First-principles data

| Crystal | Space group | Method | Result |
|---|---|---|---|
| CaAgAu₃P₂ | Amm2, #38 | PET-MAD-S 1.6 (machine-learned potential) | highest Gamma-point phonon wavenumber of the calculated cell 305.4 cm⁻¹ |
| Au₃SnBiSb | Cmcm, #63 | PET-OMAD-S (machine-learned potential) | highest Gamma-point phonon wavenumber of the calculated cell 123.9 cm⁻¹ |
| ZrGe₂N₄ | I-42d, #122 | DFT (PBEsol) | highest Gamma-point phonon wavenumber of the calculated cell 791.4 cm⁻¹; hole effective mass (harmonic mean over directions) 0.766 mₑ |
| Tl₄Cr₂F₂ICl₅ | C2/m, #12 | SevenNet-l3i5 (machine-learned potential) | highest Gamma-point phonon wavenumber of the calculated cell 535.1 cm⁻¹; ΔH_mix relative to Tl₂CrFCl₃ (Immm) and Tl₂CrFI₃ (Immm) 24.88 meV per atom |
| CuAg3Nb4O12 | P1 | SevenNet-0 (machine-learned potential) | highest Gamma-point phonon wavenumber of the calculated cell 859.5 cm⁻¹; ΔH_mix relative to CuNbO₃ (P21/c) and AgNbO₃ (P21/c) 15.93 meV per atom |
| Nb2MoAl12 | Cm | SevenNet-l3i5 (machine-learned potential) | highest Gamma-point phonon wavenumber of the calculated cell 363.2 cm⁻¹; ΔH_mix relative to MoAl₄ (Cm) and NbAl₄ (Cm) 10.85 meV per atom |
| GeGa2Te4 | I-4 | PET-MAD-S 1.6 (machine-learned potential) | highest Gamma-point phonon wavenumber of the calculated cell 204.1 cm⁻¹ |
| Al2AsP | P4/mmm | DFT (PBEsol) | highest Gamma-point phonon wavenumber of the calculated cell 281.8 cm⁻¹ |
| Hf3ZrCl8 | Cm | rVV10 | highest Gamma-point phonon wavenumber of the calculated cell 313.2 cm⁻¹; ΔH_mix relative to ZrCl₂ (Fmm2) and HfCl₂ (Fmm2) 0.121 meV per atom |
| CuAgB₂F₁₀ | P4, #75 | SevenNet-l3i5 (machine-learned potential) | highest Gamma-point phonon wavenumber of the calculated cell 989.5 cm⁻¹ |
| Y2Sc6AlGaN10 | C2 | SevenNet-l3i5 (machine-learned potential) | highest Gamma-point phonon wavenumber of the calculated cell 654.4 cm⁻¹ |
| Hf3Cr2FeAu3Si6 | F222 | PET-OMat-S (machine-learned potential) | highest Gamma-point phonon wavenumber of the calculated cell 514.4 cm⁻¹; ΔH_mix relative to HfFeAuSi₂ (I-4m2) and HfCrAuSi₂ (I-4m2) -0.289 meV per atom |
| ordered MnAl₀.₅Ga₂.₅ | C222, #21 | SevenNet-0 (machine-learned potential) | highest Gamma-point phonon wavenumber of the calculated cell 257.3 cm⁻¹; ΔH_mix relative to MnAl₃ (I4/mmm) and MnGa₃ (I4/mmm) -4.759 meV per atom |
| NbCr₂W₂ | Cm, #8 | MACE-MPA-0 (machine-learned potential) | highest Gamma-point phonon wavenumber of the calculated cell 274.9 cm⁻¹; ΔH_mix relative to Cr₃W₂ (C2/m) and Nb₃W₂ (C2/m) 25.84 meV per atom |
| La₄AgAu₃Si₄ | Imm2, #44 | PET-OMAD-S (machine-learned potential) | highest Gamma-point phonon wavenumber of the calculated cell 295.2 cm⁻¹ |
| Ca₄MgTe₃S₂ | Imm2, #44 | SevenNet-0 (machine-learned potential) | highest Gamma-point phonon wavenumber of the calculated cell 273.1 cm⁻¹ |